Task: estimate the DFT (PBEsol) result for monoclinic LuScIn4S8 (C2/m).
Answer: bulk modulus B0 61 GPa

Q: What does DFT (PBEsol) give for trigonal Zr2NbVN4 (P3m1) (remark: doubtful: the average over energy may be far from the value at the Fermi level itself, and can even change the other way)?
A: The DOS within ~0.2 eV of EF is 0.422 states/eV per atom.

Q: What does rMS-RPBEl give for rhombohedral YTiP2 (R-3m)?
A: The cell volume per atom is 18.9 Å³/atom.

Q: What does DFT (PBEsol) give for tetragonal CuGaI4 (I-4) (remark: doubtful)?
A: The direction-averaged lattice contribution to the thermal conductivity at 300 K is 0.456 W/mK, the c-axis lattice thermal conductivity at 300 K is 0.644 W/mK and the mean phonon thermal conductivity κph at 300 K, excluding phonon-isotope scattering is 0.456 W/mK.

Task: estimate the SevenNet-0 (machine-learned potential) result for wurtz-stannite Cu2CdSiS4 (+1.5% [010] uniaxial strain, lateral dimensions fixed).
Answer: E(ε) − E(0) 1.315 meV/atom and uniaxial stress σ (positive in tension) 1.421 GPa

Q: What does SevenNet-l3i5 (machine-learned potential) give for cubic LiLuNiSn (F-43m) (+2% biaxial strain in (001), no Poisson relaxation)?
A: The minimum optical phonon frequency ω_min at the Γ point (imaginary modes negative) is 105.5 cm^-1.

Task: estimate the DFT (PBEsol) result for MgHg2ZnSeTe3 (Cm).
Answer: enthalpy of formation -0.40 eV/atom

Task: estimate the hybrid DFT (HSE06) result for tetragonal AlTiPt6 (P4/mmm).
Answer: DOS within ~0.2 eV of EF 0.408 states/eV per atom

Q: What does DFT (PBEsol) give for trigonal Zr3NbGa2N2 (P3m1)?
A: The cell volume per atom is 15.3 Å³/atom.

Task: estimate the DFT (LDA) result for rhombohedral Ga5N4P (R3m).
Answer: DOS within ~0.2 eV of EF 0.053 states/eV per atom

Task: estimate the DFT (r2SCAN) result for orthorhombic Cd2BeSeTe2 (Imm2).
Answer: electron effective mass 0.14 mₑ

Task: estimate the r²SCANh result for trigonal MgZn5S2Te4 (P3m1).
Answer: calculated Eg^dir 1.514 eV

Task: estimate the PET-OMAD-S (machine-learned potential) result for Sn3C5 (P-43m).
Answer: shear sound speed (polycrystalline) 3.936 km s⁻¹ and elastic Debye temperature θD 556.8 K

Task: estimate the DFT (PBEsol) result for MgZr3N (Pmmm) (-3.6% uniaxial strain along [100]).
Answer: DOS within ~0.2 eV of EF 0.711 states/eV per atom, E(ε) − E(0) 14.72 meV/atom and uniaxial stress σ (positive in tension) -6.620 GPa

Q: What does DFT (PBEsol) give for monoclinic Y4AsP2Se (P2/m)?
A: The DOS within ~0.2 eV of EF is 0.209 states/eV per atom.

Task: estimate the DFT (r2SCAN) result for rhombohedral Tl6WO12 (R-3).
Answer: calculated bandgap energy 0.55 eV

Task: estimate the TASK result for trigonal Mg8Te7O (P3m1).
Answer: electron effective mass 0.32 mₑ

Q: What does hybrid DFT (HSE06) give for monoclinic ordered LiGaSe1.5Te0.5 (C2)?
A: The density ρ is 4.312 g cm⁻³, the mean nearest-neighbor separation is 2.477 Å, the lattice constant a is 12.52 Å, the b-axis lattice constant is 5.935 Å, the unit-cell parameter c is 6.055 Å and the β (conventional cell) is 117.5 deg.

Task: estimate the DFT (PBEsol) result for cubic ZrAl3 (same cell size and shape as ZrPt3) (remark: without LO-TO splitting).
Answer: highest optical phonon frequency at Γ 362 cm^-1

Q: What does r²SCAN+D3(BJ) give for BSeF (R3m)?
A: The cell volume per atom is 15.8 Å³/atom.

Task: estimate the hybrid DFT (HSE06) result for cubic BaZn4La (F-43m) (remark: without LO-TO splitting).
Answer: highest optical phonon frequency at Γ 130 cm^-1

Task: estimate the hybrid DFT (HSE06) result for TiNiIrAl (F-43m) (at 8 GPa) (remark: without LO-TO splitting).
Answer: highest optical phonon frequency at Γ 341 cm^-1

Task: estimate the hybrid DFT (HSE06) result for tetragonal La2Mn2O3S2 (I4/mmm) (remark: not the ground state).
Answer: cell volume per atom 17.1 Å³/atom

Q: What does hybrid DFT (HSE06) give for MgCdTe2 (R3m) (-2% uniaxial strain along [0001])?
A: The cell volume per atom is 34.2 Å³/atom.